With SOGGA, we obtain for Sn5GeSi3C in Cm (-1.5% biaxial strain in the (001) plane) a density of states N(E) averaged over approximately EF ± 0.2 eV of 0.068 states/eV per atom, a ΔE vs. the undeformed cell of 4.066 meV/atom and an average of the two in-plane principal stresses (tension taken as positive) of -1.752 GPa.

With optB88-vdW, we obtain for hexagonal RbY2InS4 in P-6m2, No. 187 (under biaxial strain of +1% in the (11-20) plane) a ΔE vs. the undeformed cell of 1.404 meV/atom and an average of the two in-plane principal stresses (tension taken as positive) of 0.916 GPa.